Computed values

tetragonal CrSnGeO6 [P4_2nm, no. 102] by HSE06 -> computed least direct gap 2.01 eV, computed band gap with spin-orbit coupling 2.01 eV
ScCoBN [P4/nmm] by r2SCAN -> quadrupole coupling size (Co) 42.3 MHz, highest NQR line (Co) 9.06 MHz, field gradient Vzz (B) -0.83 ×10²¹ V/m², field gradient's asymmetry (B) 0.00, quadrupole coupling size (B) 0.813 MHz, highest NQR line (B) 0.407 MHz